* W5MoAl2 (P-4m2), neutral vacant Mo site, 32-atom cell: HISS electronic density of states near the Fermi level (within about 0.4 eV) 0.340 states/eV per atom
* Sr2Ir4InSb3 (P-4m2), neutral vacant Ir site (site 3 of 3), 40-atom cell: r²SCAN+SOC electronic density of states near the Fermi level (within about 0.4 eV) 0.521 states/eV per atom
* Y2RuPt3Ga4 (P-4m2), neutral Ru-on-Pt antisite defect (5-fold site), 40-atom cell: r²SCAN+SOC electronic density of states near the Fermi level (within about 0.4 eV) 0.474 states/eV per atom
* Ti6CuNi (P4/mmm): r²SCAN+rVV10 electronic density of states near the Fermi level (within about 0.4 eV) 1.084 states/eV per atom, enthalpy of mixing ΔH_mix from the P4/mmm end members Ti3Cu and Ti3Ni 11.59 meV per atom
* Y4AlS3 (Cmmm), In atom occupying an Al lattice site, 1 in 4: r²SCAN+SOC electronic density of states near the Fermi level (within about 0.4 eV) 0.346 states/eV per atom
* Ga4NAs3 (Amm2), neutral Li interstitial, 32-atom cell: DFT (LDA) electronic density of states near the Fermi level (within about 0.4 eV) 0.126 states/eV per atom
* Mg8YZn4 (C2/m): DFT (r2SCAN) electronic density of states near the Fermi level (within about 0.4 eV) 0.317 states/eV per atom
* PtNi14Cu (Amm2), neutral vacant Ni site (site 2 of 7), 48-atom cell: DFT-PBEsol electronic density of states near the Fermi level (within about 0.4 eV) 1.527 states/eV per atom, near-EF spin polarization -61.15 %, largest local spin magnetic moment μ_spin 0.717 Bohr magnetons
* SrLa2Ag6 (P6/mmm): rMS-RPBEl electronic density of states near the Fermi level (within about 0.4 eV) 0.637 states/eV per atom
* VRh7 (Fm-3m), neutral vacant Rh site (next to 10 Rh and 2 V), 32-atom cell: DFT-PBEsol electronic density of states near the Fermi level (within about 0.4 eV) 1.123 states/eV per atom
* La3RhPt2In3 (P31m), neutral In self-interstitial, 27-atom cell: DFT (r2SCAN) (remark: doubtful: a label or description may not fit the structure that was computed) electronic density of states near the Fermi level (within about 0.4 eV) 0.573 states/eV per atom
* SnPtS2Te2 (P3m1), As atom occupying a S lattice site (site 1 of 2), 1 in 8: r²SCAN+D3(BJ) electronic density of states near the Fermi level (within about 0.4 eV) 0.213 states/eV per atom
* TaPtSi (Pnma): DFT-PBEsol electronic density of states near the Fermi level (within about 0.4 eV) 0.519 states/eV per atom
* Ba2AgZn4Ge3 (P-4m2), neutral Ag vacancy, 40-atom cell: MS-PBEl electronic density of states near the Fermi level (within about 0.4 eV) 0.312 states/eV per atom
* Ba2IrCuO6 (I4/m), neutral vacant Ba site, 30-atom cell: DFT-PBEsol (remark: not the ground state) electronic density of states near the Fermi level (within about 0.4 eV) 0.707 states/eV per atom, near-EF spin polarization 1.76 %, net spin magnetic moment per cell 0.600 Bohr magnetons, largest local spin magnetic moment μ_spin 0.551 Bohr magnetons
* Ga3BN2As2 (Cm), neutral vacant As site (next to 2 B and 2 Ga), 32-atom cell: OFR2 electronic density of states near the Fermi level (within about 0.4 eV) 0.134 states/eV per atom
* Sn5Ge6Si5 (P3m1), neutral vacant Ge site (site 1 of 6), 64-atom cell: DFT (r2SCAN) electronic density of states near the Fermi level (within about 0.4 eV) 0.135 states/eV per atom
* pyrochlore iridate Y2Ir2O7, P atom occupying an O lattice site (next to 2 Ir), 1 in 28: DFT-PBEsol electronic density of states near the Fermi level (within about 0.4 eV) 0.417 states/eV per atom
* Bi3Se3O (P6_3/m), neutral Bi-on-Se antisite defect, 28-atom cell: r²SCAN+SOC (remark: doubtful) electronic density of states near the Fermi level (within about 0.4 eV) 0.298 states/eV per atom
* Mg3AuN (Pm-3m), neutral vacant Au site, 40-atom cell: DFT-PBEsol electronic density of states near the Fermi level (within about 0.4 eV) 0.314 states/eV per atom
* Ta9VGe6 (Amm2), neutral vacant Ta site (next to 5 Ge, 8 Ta and 2 V), 32-atom cell: DFT-PBEsol electronic density of states near the Fermi level (within about 0.4 eV) 0.594 states/eV per atom
* Mn2Co2SiGe (Pmn2_1): GAM (remark: doubtful: the average over energy may be far from the value at the Fermi level itself, and can even change the other way) electronic density of states near the Fermi level (within about 0.4 eV) 0.477 states/eV per atom
* Pt2NiCu2Al7 (Cm), Au atom occupying a Cu lattice site (next to 8 Al), 25% Au: DFT (r2SCAN) electronic density of states near the Fermi level (within about 0.4 eV) 0.395 states/eV per atom
* Ag2AuCu5 (Cmmm): DFT-PBEsol electronic density of states near the Fermi level (within about 0.4 eV) 0.280 states/eV per atom, enthalpy of mixing ΔH_mix from the Cmmm end members Au3Cu5 and Ag3Cu5 -0.407 meV per atom
* CoNbGe2 (P4/nmm), neutral Nb vacancy, 32-atom cell: DFT (r2SCAN) electronic density of states near the Fermi level (within about 0.4 eV) 0.588 states/eV per atom
* Au3In4Sn2 (P-3m1), Zn atom occupying a Sn lattice site, 1 in 8: HSEsol electronic density of states near the Fermi level (within about 0.4 eV) 0.275 states/eV per atom
* Ba3SrPt3 (R-3), neutral vacant Ba site, 28-atom cell: hybrid DFT (HSE06) electronic density of states near the Fermi level (within about 0.4 eV) 0.410 states/eV per atom
* Nb2WTiSi4 (Pmm2), Ta atom occupying a W lattice site, 1 in 4: DFT (r2SCAN) electronic density of states near the Fermi level (within about 0.4 eV) 0.462 states/eV per atom
* V10MnCuSi4 (I-42m): DFT-PBEsol (remark: doubtful: the average over energy may be far from the value at the Fermi level itself, and can even change the other way) electronic density of states near the Fermi level (within about 0.4 eV) 0.743 states/eV per atom
* Rh2Sn (Pnma): DFT (r2SCAN) electronic density of states near the Fermi level (within about 0.4 eV) 0.688 states/eV per atom
* MnAu3Cu4 (Pmma), Ga substituting for Cu (site 1 of 2), 1 in 16: DFT-PBEsol electronic density of states near the Fermi level (within about 0.4 eV) 0.395 states/eV per atom, near-EF spin polarization -24.74 %, net spin magnetic moment per cell 15.67 Bohr magnetons, largest local spin magnetic moment μ_spin 3.780 Bohr magnetons
* HfNi2As2 (P-3m1), neutral Hf-on-Ni antisite defect, 30-atom cell: DFT (r2SCAN) electronic density of states near the Fermi level (within about 0.4 eV) 0.466 states/eV per atom